Computed values

HfMoCP (space group P3m1)
functional: r²SCAN
density of states within about 0.2 eV of the Fermi energy: 0.420 states/eV per atom
average band velocity magnitude at EF: 3.361 10⁵ m/s

AlBNAs (space group P-6m2), at 0.5 GPa
functional: HSEsol
computed minimum direct band gap: 0.305 eV